Relaxed structures from a DFT study of Si on C's site near the interface of Al2O3 on 4H-SiC(0001)

They can include metastable forms and reference structures, such as a clean host or a free molecule. Learned potentials proposed many of the starting structures, and made any amorphous part.

A periodic cell (Al50C74H4O81Si76), relaxed in r2SCAN:
285
Lattice="11.0974 0 0 -0.4268 11.0892 0 0.2194 0.2714 24.2736" pbc="T T T"
C 8.17 0.773 0.118
C 5.611 9.639 0.136
C 10.283 3.014 0.232
C 7.301 3.697 0.225
C 4.289 4.317 0.178
C 6.549 6.598 0.198
C 0.336 8.18 0.206
C 8.636 8.884 0.243
C 2.534 10.508 0.175
C 0.029 0.056 0.292
C 5.167 1.457 0.303
C 2.181 2.319 0.363
C 1.22 5.123 0.401
C 9.461 5.923 0.436
Si 4.858 6.021 0.727
Si 6.495 0.238 0.792
Si 8.583 2.472 0.802
Si 5.606 3.187 0.846
Si 6.868 8.367 0.761
Si 3.925 9.33 0.84
Si 0.85 9.864 0.842
Si 8.976 10.647 0.848
Si 3.459 1.059 0.935
Si 0.436 1.799 0.885
Si 7.747 5.395 0.902
Si 1.508 6.916 0.861
Si 2.621 4.011 1.004
Si 9.846 7.664 0.989
Si 10.658 4.655 1.068
C 6.458 0.261 2.718
C 8.583 2.482 2.736
C 4.73 6.178 2.679
C 6.888 8.404 2.691
C 3.872 9.18 2.734
C 0.901 9.891 2.745
C 9.006 10.632 2.749
C 3.454 1.018 2.793
C 0.476 1.768 2.779
C 5.592 3.222 2.752
C 2.605 3.984 2.846
C 7.72 5.43 2.79
C 1.721 6.926 2.762
C 9.855 7.67 2.842
C 10.695 4.696 2.896
Si 5.167 7.914 3.318
Si 1.743 0.52 3.402
Si 9.854 1.266 3.395
Si 6.88 1.986 3.372
Si 3.9 2.746 3.425
Si 8.977 4.193 3.445
Si 6.008 4.952 3.386
Si 3.034 5.722 3.39
Si 8.136 7.168 3.404
Si 2.171 8.658 3.376
Si 10.285 9.406 3.404
Si 7.3 10.125 3.369
Si 4.329 10.879 3.396
Si 0.896 3.473 3.463
Si 0.033 6.438 3.463
C 5.163 7.919 5.246
C 1.751 0.523 5.297
C 9.861 1.269 5.297
C 6.873 1.996 5.281
C 3.892 2.742 5.311
C 0.902 3.478 5.337
C 8.993 4.212 5.329
C 6.009 4.963 5.286
C 3.035 5.713 5.292
C 0.044 6.44 5.337
C 8.143 7.18 5.298
C 2.179 8.656 5.281
C 10.291 9.409 5.297
C 7.3 10.129 5.274
C 4.316 10.877 5.288
Si 6.45 0.271 5.914
Si 3.461 1.016 5.923
Si 0.473 1.751 5.936
Si 8.571 2.488 5.934
Si 5.603 3.237 5.92
Si 2.613 3.982 5.932
Si 10.71 4.71 5.95
Si 7.716 5.457 5.928
Si 4.741 6.203 5.914
Si 1.757 6.937 5.934
Si 9.855 7.682 5.927
Si 6.864 8.411 5.913
Si 3.888 9.148 5.908
Si 0.903 9.887 5.923
Si 9.003 10.633 5.918
C 6.442 0.271 7.805
C 3.463 1.022 7.809
C 0.479 1.753 7.821
C 8.57 2.494 7.824
C 5.609 3.247 7.809
C 2.616 3.982 7.819
C 10.715 4.713 7.831
C 7.731 5.466 7.81
C 4.746 6.205 7.811
C 1.758 6.931 7.823
C 9.86 7.687 7.806
C 6.865 8.415 7.808
C 3.886 9.153 7.812
C 0.908 9.882 7.812
C 9.003 10.637 7.806
Si 8.137 0.765 8.449
Si 5.175 1.518 8.432
Si 2.192 2.255 8.448
Si 10.282 2.98 8.445
Si 4.327 4.477 8.44
Si 9.437 5.967 8.448
Si 8.573 8.912 8.445
Si 10.722 11.11 8.437
Si 7.311 3.757 8.459
Si 1.331 5.205 8.458
Si 6.456 6.689 8.46
Si 3.463 7.432 8.456
Si 0.473 8.157 8.451
Si 5.59 9.639 8.465
Si 2.609 10.392 8.454
C 5.177 1.534 10.308
C 10.272 2.97 10.329
C 4.329 4.473 10.337
C 9.458 5.987 10.319
C 0.486 8.148 10.35
C 8.573 8.924 10.327
C 10.728 11.1 10.321
C 8.116 0.763 10.351
C 2.199 2.265 10.36
C 7.324 3.783 10.373
C 1.333 5.192 10.364
C 6.467 6.687 10.352
C 3.456 7.43 10.361
C 5.58 9.633 10.379
C 2.61 10.409 10.366
Si 0.477 1.745 10.91
Si 8.552 2.489 10.908
Si 5.625 3.253 10.924
Si 10.695 4.715 10.945
Si 9 10.643 10.921
Si 6.399 0.272 10.999
Si 3.488 1.054 10.971
Si 2.626 3.988 10.951
Si 7.791 5.526 11.042
Si 4.764 6.203 10.953
Si 1.754 6.904 10.974
Si 9.861 7.709 10.969
Si 6.875 8.406 11.011
Si 3.871 9.151 10.979
Si 0.906 9.868 10.959
H 0.514 1.691 12.385
H 4.728 6.179 12.446
O 10.602 4.679 12.53
O 6.163 0.302 12.629
O 8.427 2.447 12.569
O 5.621 3.195 12.598
O 2.777 4.01 12.632
O 1.848 6.864 12.642
O 9.765 7.893 12.625
O 6.924 8.275 12.611
O 3.723 9.252 12.644
O 0.889 9.677 12.609
O 9.1 10.739 12.559
O 3.629 1.154 12.653
O 8.024 5.688 12.677
Al 4.23 10.842 13.511
Al 4.032 2.925 13.565
Al 8.139 7.433 13.573
Al 9.361 4.144 13.659
Al 2.044 8.499 13.685
Al 10.194 9.453 13.696
Al 9.58 1.062 13.764
Al 6.917 2.396 13.775
Al 2.557 5.446 13.924
O 10.336 2.645 14.12
O 10.489 11.135 14.452
O 7.97 1.05 14.608
O 5.149 1.981 14.649
O 7.753 3.795 14.607
O 8.738 8.91 14.626
O 3.95 4.433 14.711
O 2.742 10.167 14.673
O 2.866 7.11 14.751
O 0.515 8.811 14.805
O 2.035 1.679 14.924
Al 1.1 11.051 14.94
O 1.276 4.572 14.951
O 9.773 5.266 15.047
Al 0.712 2.817 15.052
O 7.629 6.845 15.249
O 5.121 10.564 15.229
Al 7.946 5.165 15.744
Al 6.71 11.233 15.811
Al 0.152 5.527 15.963
Al 8.169 8.412 16.233
Al 3.826 9.639 16.161
Al 4.756 1.345 16.252
Al 4.455 4.409 16.395
Al 2.864 7.183 16.515
O 10.934 2.387 16.609
Al 0.402 8.662 16.625
O 0.982 6.923 16.655
O 0.623 10.668 16.695
O 6.238 4.411 16.753
O 4.558 8.006 16.794
O 6.41 1.419 16.91
O 7.424 10.055 16.886
O 2.348 8.9 16.986
O 4.038 2.785 17.078
O 9.732 8.499 17.182
O 3.51 11.116 17.208
O 8.902 5.113 17.326
O 3.258 5.537 17.268
Al 0.234 0.967 17.56
O 0.359 4.688 17.583
Al 6.843 2.987 17.711
Al 10.028 3.588 17.719
O 7.297 7.491 17.724
O 8.527 2.651 18.065
Al 1.905 10.443 18.078
Al 5.609 7.806 18.223
O 1.821 1.166 18.393
Al 1.883 5.104 18.377
Al 8.668 6.538 18.368
Al 3.289 2.15 18.535
O 9.68 11.218 18.561
O 0.627 9.09 18.684
Al 7.148 10.327 18.669
O 5.536 9.557 18.789
Al 9.9 9.155 19.003
O 10.626 2.624 19.191
O 2.388 3.559 19.203
O 4.688 1.357 19.394
Al 9.141 1.485 19.387
O 6.198 3.536 19.372
O 9.872 7.279 19.443
O 7.404 0.819 19.527
O 5.364 6.512 19.538
Al 4.371 10.661 19.53
O 8.177 9.296 19.614
O 1.556 6.248 19.713
O 2.654 10.407 19.73
O 8.146 5.56 19.762
Al 1.549 8.052 19.815
Al 6.475 5.191 19.963
O 3.326 8.12 20.041
Al 1.007 2.802 20.071
Al 5.9 2.151 20.479
Al 9.427 6.27 20.927
O 10.197 9.747 20.94
O 1.47 1.371 21.04
Al 4.292 7.075 21.041
O 9.603 1.223 21.2
O 0.657 4.081 21.217
O 4.616 10.38 21.291
O 1.321 8.84 21.424
Al 8.516 9.189 21.41
Al 11.114 0.303 21.496
Al 1.466 5.694 21.487
Al 2.951 9.538 21.47
O 4.395 2.594 21.584
O 3.381 5.522 21.623
O 8.298 7.397 21.709
O 7.177 2.346 21.803
O 6.457 5.15 21.793
O 10.995 6.757 21.765
O 5.765 7.925 21.797
O 9.23 4.653 22.014
O 7.295 10.383 21.958
Al 2.949 1.466 22.086
Al 8.25 0.959 22.377
Al 5.75 9.643 22.423
Al 7.639 3.957 22.535
Al 6.877 6.798 22.534
O 3.482 8.102 22.513
Al -0.021 8.454 22.538
Al 3.927 4.082 22.604
Al 10.798 4.113 22.741
O 2.734 10.955 22.895
O 0.369 0.354 23.142
O 9.358 9.136 23.109
O 2.586 2.819 23.165
O 1.181 5.171 23.249
H 5.372 1.744 23.482
H 9.727 6.232 23.622
Si 3.603 7.718 24.12

A periodic cell (Al50C74H4O81Si76, charge +1, net moment 1 μB), relaxed in r2SCAN:
285
Lattice="11.0974 0 0 -0.4268 11.0892 0 0.2194 0.2714 24.2736" pbc="T T T"
C 8.162 0.769 0.117
C 5.576 9.601 0.129
C 10.298 3.038 0.231
C 7.309 3.7 0.219
C 4.302 4.315 0.171
C 6.551 6.599 0.191
C 0.35 8.206 0.193
C 8.637 8.892 0.244
C 2.523 10.52 0.16
C 0.021 0.073 0.289
C 5.166 1.456 0.299
C 2.183 2.333 0.353
C 1.269 5.172 0.374
C 9.47 5.938 0.427
Si 4.874 5.999 0.739
Si 6.485 0.237 0.796
Si 8.589 2.479 0.802
Si 5.619 3.184 0.846
Si 6.867 8.36 0.77
Si 3.458 1.076 0.939
Si 0.439 1.814 0.883
Si 7.754 5.393 0.9
Si 1.472 6.962 0.911
Si 3.889 9.378 0.875
Si 0.839 9.894 0.851
Si 8.973 10.656 0.853
Si 2.641 4.018 1.002
Si 9.843 7.672 0.991
Si 10.671 4.679 1.065
C 6.456 0.262 2.715
C 8.588 2.488 2.731
C 5.597 3.227 2.749
C 4.734 6.184 2.676
C 6.889 8.409 2.691
C 3.865 9.187 2.739
C 0.901 9.904 2.747
C 9.007 10.64 2.749
C 3.455 1.027 2.792
C 0.479 1.778 2.775
C 2.61 3.994 2.84
C 7.727 5.437 2.785
C 1.728 6.943 2.768
C 9.861 7.68 2.839
C 10.707 4.71 2.888
Si 5.172 7.919 3.325
Si 1.744 0.534 3.409
Si 9.858 1.273 3.398
Si 6.886 1.992 3.374
Si 3.905 2.755 3.429
Si 8.983 4.199 3.443
Si 6.017 4.955 3.39
Si 3.042 5.725 3.398
Si 8.139 7.174 3.407
Si 2.166 8.678 3.396
Si 10.285 9.418 3.411
Si 7.303 10.131 3.374
Si 4.331 10.894 3.406
Si 0.902 3.48 3.465
Si 0.028 6.447 3.475
C 5.165 7.926 5.244
C 1.754 0.532 5.297
C 9.865 1.277 5.295
C 6.877 2.002 5.278
C 3.895 2.751 5.309
C 0.906 3.486 5.335
C 9 4.22 5.323
C 6.014 4.971 5.284
C 3.038 5.722 5.291
C 0.048 6.449 5.339
C 8.148 7.188 5.296
C 2.181 8.666 5.287
C 10.294 9.417 5.297
C 7.303 10.136 5.274
C 4.319 10.884 5.29
Si 6.454 0.279 5.919
Si 3.463 1.025 5.928
Si 0.475 1.76 5.941
Si 8.575 2.496 5.936
Si 5.607 3.244 5.923
Si 2.617 3.99 5.936
Si 7.722 5.463 5.93
Si 4.745 6.21 5.918
Si 1.761 6.945 5.942
Si 9.857 7.692 5.933
Si 6.867 8.419 5.917
Si 3.892 9.156 5.916
Si 0.904 9.897 5.931
Si 9.006 10.641 5.922
Si 10.714 4.716 5.954
C 6.446 0.279 7.804
C 3.466 1.029 7.809
C 0.482 1.761 7.821
C 8.573 2.502 7.822
C 5.613 3.254 7.808
C 2.619 3.989 7.819
C 10.719 4.721 7.83
C 7.735 5.473 7.808
C 4.749 6.212 7.809
C 1.762 6.938 7.824
C 9.864 7.694 7.807
C 6.868 8.422 7.807
C 3.89 9.161 7.812
C 0.911 9.891 7.813
C 9.006 10.645 7.806
Si 5.179 1.525 8.434
Si 10.286 2.987 8.447
Si 4.331 4.484 8.442
Si 8.576 8.92 8.447
Si 10.724 11.118 8.44
Si 8.14 0.773 8.451
Si 2.195 2.263 8.45
Si 7.315 3.764 8.46
Si 1.334 5.212 8.461
Si 9.441 5.974 8.45
Si 6.46 6.696 8.462
Si 3.468 7.439 8.459
Si 0.476 8.165 8.455
Si 5.594 9.647 8.468
Si 2.613 10.4 8.457
C 5.181 1.541 10.308
C 10.275 2.978 10.328
C 4.333 4.48 10.336
C 9.461 5.994 10.319
C 8.576 8.931 10.326
C 10.731 11.108 10.322
C 8.119 0.771 10.35
C 2.203 2.272 10.359
C 7.328 3.79 10.372
C 1.336 5.198 10.363
C 6.47 6.694 10.351
C 3.46 7.436 10.36
C 0.489 8.156 10.35
C 5.583 9.641 10.379
C 2.614 10.416 10.366
Si 0.481 1.753 10.911
Si 8.556 2.496 10.909
Si 5.629 3.26 10.925
Si 10.698 4.722 10.947
Si 9.003 10.65 10.922
Si 6.403 0.279 10.999
Si 3.491 1.06 10.972
Si 2.63 3.995 10.951
Si 7.794 5.533 11.043
Si 4.767 6.21 10.954
Si 1.757 6.911 10.973
Si 9.864 7.715 10.97
Si 6.878 8.413 11.011
Si 3.875 9.157 10.98
Si 0.91 9.876 10.96
H 0.518 1.699 12.386
H 4.732 6.184 12.446
O 10.604 4.683 12.531
O 6.168 0.31 12.63
O 8.433 2.454 12.569
O 5.625 3.2 12.597
O 2.781 4.014 12.63
O 1.851 6.868 12.639
O 9.768 7.9 12.624
O 6.925 8.283 12.611
O 3.726 9.259 12.644
O 0.894 9.687 12.609
O 9.104 10.745 12.558
O 3.631 1.159 12.653
O 8.024 5.697 12.676
Al 4.234 10.849 13.51
Al 4.037 2.93 13.563
Al 8.139 7.439 13.571
Al 9.365 4.141 13.659
Al 2.049 8.5 13.681
Al 10.195 9.457 13.693
Al 9.584 1.065 13.766
Al 6.919 2.398 13.773
Al 2.561 5.448 13.92
O 10.341 2.646 14.125
O 10.491 11.137 14.456
O 7.973 1.053 14.608
O 5.152 1.983 14.649
O 7.755 3.796 14.606
O 8.739 8.916 14.624
O 3.952 4.435 14.707
O 2.87 7.112 14.748
O 2.747 10.169 14.677
O 0.52 8.81 14.798
O 2.04 1.677 14.929
O 1.28 4.573 14.95
Al 1.104 11.05 14.929
O 9.773 5.268 15.047
Al 0.718 2.817 15.053
O 5.121 10.571 15.234
O 7.632 6.851 15.252
Al 7.947 5.169 15.736
Al 6.715 11.235 15.809
Al 0.155 5.529 15.955
Al 4.759 1.341 16.249
Al 8.173 8.417 16.227
Al 3.828 9.638 16.159
Al 4.457 4.407 16.389
Al 2.868 7.181 16.509
O 10.941 2.389 16.616
Al 0.407 8.661 16.612
O 6.237 4.415 16.75
O 0.986 6.923 16.654
O 0.63 10.662 16.689
O 4.562 8.008 16.789
O 6.41 1.415 16.914
O 7.429 10.06 16.89
O 2.351 8.897 16.992
O 4.038 2.783 17.073
O 9.738 8.506 17.176
O 3.522 11.107 17.226
O 8.893 5.104 17.325
O 3.262 5.538 17.265
Al 0.239 0.957 17.544
O 0.353 4.694 17.58
Al 6.85 2.989 17.692
Al 10.027 3.588 17.716
O 7.308 7.498 17.728
O 8.53 2.638 18.053
Al 1.903 10.443 18.071
Al 5.619 7.807 18.208
O 1.818 1.166 18.393
Al 1.881 5.106 18.362
Al 8.67 6.531 18.36
Al 3.284 2.156 18.528
O 9.692 11.226 18.571
O 0.626 9.095 18.688
Al 7.147 10.336 18.669
O 5.543 9.554 18.794
Al 9.901 9.148 18.983
O 10.61 2.653 19.214
O 2.385 3.566 19.201
O 4.678 1.36 19.397
Al 9.147 1.494 19.384
O 6.211 3.528 19.362
O 9.867 7.283 19.437
O 7.395 0.828 19.543
O 5.37 6.504 19.526
Al 4.363 10.666 19.5
O 8.192 9.321 19.62
O 1.564 6.254 19.704
O 2.649 10.4 19.729
O 8.15 5.559 19.763
Al 1.56 8.056 19.8
Al 6.481 5.18 19.947
Al 1.005 2.811 20.07
O 3.336 8.122 20.056
Al 5.927 2.131 20.454
Al 9.424 6.276 20.917
O 1.473 1.379 21.043
Al 4.312 7.053 21.006
O 10.216 9.727 20.978
O 9.604 1.21 21.202
O 0.673 4.091 21.229
O 4.611 10.382 21.277
O 1.343 8.818 21.424
Al 8.515 9.195 21.409
Al 2.957 9.539 21.443
Al 11.12 0.307 21.493
Al 1.467 5.71 21.47
O 4.411 2.597 21.582
O 3.388 5.537 21.629
O 8.294 7.404 21.704
O 7.183 2.346 21.804
O 6.452 5.148 21.786
O 10.988 6.761 21.761
O 5.751 7.915 21.796
O 9.229 4.661 22.016
O 7.289 10.378 21.97
Al 2.963 1.48 22.073
Al 8.248 0.958 22.372
Al 5.741 9.64 22.402
Al 7.64 3.957 22.525
Al 6.877 6.794 22.521
O 3.484 8.124 22.545
Al -0.037 8.479 22.499
Al 3.946 4.083 22.588
Al 10.799 4.133 22.734
O 2.745 10.97 22.902
O 0.373 0.343 23.143
O 9.348 9.135 23.119
O 2.593 2.832 23.16
O 1.194 5.207 23.252
H 5.371 1.747 23.478
H 9.729 6.25 23.613
Si 3.632 7.717 24.11

A periodic cell (Al50C74H4O81Si76, charge +2), relaxed in r2SCAN:
285
Lattice="11.0974 0 0 -0.4268 11.0892 0 0.2194 0.2714 24.2736" pbc="T T T"
C 8.198 0.811 0.103
C 10.313 3.081 0.182
C 7.338 3.756 0.195
C 4.323 4.402 0.208
C 6.602 6.661 0.209
C 0.363 8.287 0.181
C 5.647 9.692 0.18
C 0.042 0.107 0.272
C 5.198 1.526 0.322
C 2.211 2.414 0.349
C 8.637 8.941 0.261
C 2.544 10.66 0.298
C 1.23 5.194 0.383
C 9.503 5.994 0.421
Si 6.543 0.311 0.814
Si 0.458 1.86 0.842
Si 8.617 2.519 0.775
Si 6.903 8.424 0.814
Si 3.965 9.552 0.813
Si 5.663 3.245 0.865
Si 7.803 5.441 0.901
Si 5.017 6.029 0.864
Si 1.404 6.975 0.91
Si 0.855 9.953 0.899
Si 8.997 10.701 0.866
Si 3.487 1.199 0.998
Si 2.635 4.088 1.012
Si 9.86 7.736 0.988
Si 10.672 4.699 1.057
C 6.479 0.301 2.721
C 0.495 1.807 2.746
C 8.606 2.52 2.713
C 4.771 6.205 2.737
C 6.904 8.44 2.713
C 3.863 9.166 2.655
C 3.475 1.085 2.825
C 5.622 3.267 2.759
C 2.622 4.032 2.845
C 7.75 5.468 2.784
C 1.73 6.967 2.774
C 9.877 7.713 2.838
C 0.909 9.94 2.77
C 9.019 10.669 2.755
C 10.714 4.733 2.88
Si 5.195 7.947 3.339
Si 1.754 0.573 3.416
Si 9.874 1.304 3.391
Si 6.908 2.026 3.381
Si 9.001 4.224 3.445
Si 6.056 4.976 3.426
Si 3.048 5.754 3.416
Si 8.161 7.202 3.417
Si 2.166 8.7 3.387
Si 10.293 9.448 3.425
Si 7.321 10.164 3.388
Si 4.347 10.93 3.383
Si 3.926 2.804 3.452
Si 0.911 3.508 3.46
Si 0.032 6.468 3.477
C 5.173 7.953 5.244
C 1.761 0.559 5.294
C 9.876 1.302 5.286
C 6.889 2.027 5.277
C 3.911 2.782 5.319
C 0.917 3.508 5.328
C 9.011 4.241 5.321
C 6.033 4.993 5.301
C 3.048 5.745 5.296
C 0.056 6.469 5.336
C 8.159 7.208 5.299
C 2.193 8.688 5.275
C 10.302 9.438 5.301
C 7.315 10.16 5.275
C 4.326 10.893 5.265
Si 6.465 0.299 5.911
Si 3.471 1.047 5.919
Si 0.483 1.783 5.94
Si 8.587 2.518 5.937
Si 5.622 3.266 5.937
Si 2.624 4.012 5.943
Si 7.739 5.485 5.941
Si 4.756 6.232 5.924
Si 1.767 6.966 5.942
Si 9.867 7.712 5.937
Si 6.879 8.441 5.918
Si 3.899 9.174 5.915
Si 0.913 9.921 5.927
Si 9.017 10.666 5.923
Si 10.723 4.735 5.954
C 6.449 0.296 7.791
C 3.474 1.044 7.796
C 0.488 1.778 7.814
C 8.58 2.519 7.817
C 5.62 3.271 7.812
C 2.624 4.006 7.819
C 10.725 4.736 7.825
C 7.744 5.488 7.812
C 4.755 6.228 7.806
C 1.767 6.954 7.819
C 9.87 7.708 7.804
C 6.873 8.437 7.8
C 3.895 9.177 7.803
C 0.917 9.907 7.804
C 9.012 10.662 7.8
Si 8.146 0.79 8.442
Si 5.183 1.54 8.428
Si 2.2 2.276 8.444
Si 10.292 3.001 8.443
Si 4.336 4.5 8.444
Si 0.48 8.181 8.449
Si 8.581 8.934 8.44
Si 2.618 10.414 8.447
Si 10.73 11.134 8.434
Si 7.322 3.778 8.466
Si 1.336 5.225 8.461
Si 9.448 5.987 8.453
Si 6.465 6.712 8.46
Si 3.472 7.453 8.453
Si 5.6 9.664 8.459
C 8.123 0.782 10.336
C 5.181 1.55 10.296
C 10.279 2.985 10.318
C 4.335 4.49 10.336
C 9.463 5.998 10.32
C 6.469 6.705 10.341
C 3.461 7.444 10.347
C 0.488 8.165 10.337
C 8.576 8.938 10.313
C 2.616 10.423 10.348
C 10.733 11.118 10.313
C 2.205 2.279 10.35
C 7.329 3.795 10.377
C 1.333 5.204 10.36
C 5.588 9.657 10.363
Si 0.482 1.761 10.905
Si 8.564 2.502 10.903
Si 5.627 3.266 10.926
Si 2.63 4.002 10.945
Si 0.913 9.885 10.946
Si 9.003 10.655 10.907
Si 6.409 0.295 10.982
Si 3.492 1.064 10.955
Si 10.695 4.724 10.951
Si 7.789 5.542 11.039
Si 4.768 6.221 10.952
Si 1.755 6.919 10.958
Si 9.862 7.721 10.955
Si 6.876 8.424 10.999
Si 3.88 9.165 10.957
H 0.511 1.715 12.382
H 4.733 6.196 12.442
O 10.585 4.646 12.534
O 9.089 10.731 12.542
O 6.185 0.353 12.617
O 3.629 1.148 12.635
O 8.456 2.441 12.567
O 5.613 3.182 12.598
O 2.775 4.003 12.624
O 1.831 6.866 12.618
O 9.751 7.893 12.605
O 6.911 8.294 12.598
O 3.752 9.255 12.612
O 0.898 9.694 12.59
O 7.997 5.706 12.668
Al 8.114 7.421 13.546
Al 4.245 10.834 13.477
Al 4.021 2.888 13.558
Al 2.019 8.468 13.649
Al 6.902 2.339 13.745
Al 9.362 4.072 13.663
Al 10.167 9.43 13.666
Al 9.576 1.033 13.763
Al 2.551 5.4 13.92
O 10.334 2.602 14.175
O 10.486 11.103 14.427
O 7.965 1.015 14.602
O 5.132 1.926 14.644
O 7.732 3.748 14.588
O 8.704 8.904 14.603
O 2.72 10.132 14.61
O 3.928 4.368 14.719
O 2.874 7.06 14.713
O 0.472 8.729 14.73
O 2.051 1.648 14.909
Al 1.102 11.03 14.868
O 1.269 4.524 14.963
O 9.752 5.211 15.05
Al 0.725 2.773 15.079
O 7.629 6.815 15.234
O 5.129 10.479 15.155
Al 7.939 5.123 15.703
Al 6.686 11.17 15.767
Al 0.129 5.467 15.957
Al 3.807 9.586 16.059
Al 4.73 1.31 16.247
Al 8.161 8.373 16.197
Al 4.426 4.342 16.401
Al 2.833 7.127 16.467
Al 0.366 8.588 16.523
O 0.958 6.863 16.614
O 0.611 10.607 16.621
O 11.013 2.343 16.683
O 6.207 4.36 16.751
O 4.526 7.995 16.789
O 2.284 8.83 16.828
O 6.392 1.35 16.909
O 7.363 9.995 16.881
O 4.018 2.717 17.123
O 9.72 8.476 17.13
O 3.502 11.042 17.121
O 3.253 5.503 17.245
O 8.847 5.006 17.316
Al 0.268 0.858 17.553
O 0.319 4.694 17.629
Al 6.862 2.937 17.661
Al 10.035 3.532 17.748
O 7.293 7.42 17.697
Al 1.922 10.298 17.915
O 8.533 2.569 18.07
Al 5.64 7.796 18.135
Al 8.612 6.42 18.338
Al 1.869 5.151 18.366
O 1.858 0.952 18.456
O 9.661 11.203 18.547
Al 3.233 2.07 18.562
Al 7.117 10.331 18.646
O 0.561 9.1 18.711
Al 9.86 9.062 18.939
O 5.562 9.464 18.883
O 2.346 3.529 19.174
O 10.595 2.66 19.291
O 6.15 3.457 19.334
O 2.839 9.635 19.335
Al 9.174 1.449 19.411
O 9.803 7.209 19.372
O 4.55 1.174 19.518
O 5.275 6.52 19.507
O 7.34 0.813 19.565
O 1.792 6.447 19.631
O 8.15 9.293 19.57
Al 4.315 10.478 19.589
O 8.069 5.522 19.771
Al 6.411 5.119 19.923
Al 1.644 8.379 19.95
Al 0.978 2.907 20.141
Al 5.974 2.031 20.415
Al 9.409 6.338 20.893
Al 4.302 6.912 20.977
O 10.108 9.62 20.96
O 1.528 1.463 21.083
O 9.675 1.073 21.18
O 0.694 4.294 21.176
O 2.897 7.918 21.277
Al 1.553 5.924 21.427
Al 8.425 9.192 21.366
O 4.439 10.277 21.378
Al 10.858 11.246 21.436
O 1.232 9.621 21.502
O 4.503 2.599 21.611
O 0.014 7.045 21.631
O 8.18 7.409 21.648
O 3.465 5.469 21.655
O 7.275 2.349 21.765
O 6.401 5.121 21.783
O 7.191 10.365 21.935
O 9.268 4.78 22.006
O 5.526 7.831 21.955
Al 3.016 1.6 22.09
Al 2.89 9.607 22.065
Al 8.313 0.925 22.352
Al 7.687 3.969 22.487
Al 6.821 6.772 22.541
Al -0.102 8.704 22.486
Al 5.68 9.622 22.491
Al 4.073 4.09 22.618
Al 10.854 4.256 22.713
O 9.253 9.112 23.121
O 2.76 11.183 23.07
O -0.155 11.295 23.134
O 2.646 2.95 23.163
O 1.18 5.355 23.227
H 5.397 1.798 23.502
O 3.695 8.861 23.521
H 9.751 6.313 23.606
Si 3.579 7.402 24.224
